First-principles data

| crystal | functional | d_min(adatom–W) at the lowest-energy adsorption site [Å] | vertical distance above the outermost atom of the clean surface, at the minimum-energy site [Å] | QTAIM (Bader) charge at the minimum-energy site [e] | magnitude of the Hirshfeld atomic spin population N↑ − N↓ of the adatom at the minimum-energy site [μ_B] |
|---|---|---|---|---|---|
| one adsorbed F atom on an W(110) substrate | r2SCAN+rVV10 | 2.12 | 1.67 | -0.73 | 0.00 |